Calculated properties

Within r2SCAN on HSE06 geometries, the copper-boron pair (Cu_i–B_Si) in alpha-quartz SiO2 (charge -1, spin 1/2, about C2 symmetry, nucleus: Cu with 2 O at 2.07 Å and 1 Si at 2.34 Å, part of the defect and with the most spin) (remark: this charge is never the stable one) is found to have a spin-up minus spin-down electron count in the atom's Voronoi cell of 0.328 electrons.
2,2,6,6-tetramethyl-3,5-heptanedione (enol) adsorbed on amorphous Si3N4 with surface densities of 4.3 NH2 and 4.3 NH per nm² (2.33 nm² periodic slab model) was studied in transition-state theory on optB88-vdW//r2SCAN+rVV10 (remark: not checked against measurements; one patch of a glass that a learned potential made; the slab has a lower form), where its Arrhenius Ea for molecular desorption at 250 °C equals 0.90 eV, its log10 of the rate constant for non-dissociative desorption in s⁻¹ at 150 °C equals 7.2, its log10 of the rate constant for non-dissociative desorption in s⁻¹ at 250 °C equals 9.2, its log10 of the rate constant for non-dissociative desorption in s⁻¹ at 350 °C equals 10.6 and its log10 of the rate constant for non-dissociative desorption in s⁻¹ at 450 °C equals 11.6.